First-principles data

crystal	space group	functional	excess enthalpy over a mechanical mixture of P4/nmm KLiSe and P4/nmm KLiS [meV per atom]
Li2K2SeS	Imma	vdW-DF-cx	4.905